BaSr₅S₆ (space group C2/m), electrons as charge carriers by HSE06 + spin-orbit coupling => (S²σ/τ)_max at T = 300 K 10 ×10¹⁰ W/(m K² s), (S²σ/τ)_max at T = 600 K 28 ×10¹⁰ W/(m K² s), (S²σ/τ)_max at T = 900 K 48 ×10¹⁰ W/(m K² s)
TeSe₂ (space group C2) by r2SCAN+rVV10 and r2SCAN => band center of the strongest IR absorption 112 cm⁻¹, intensity of the strongest IR band 136 km/mol, total IR intensity 277 km/mol, highest polar LO phonon frequency 195 cm⁻¹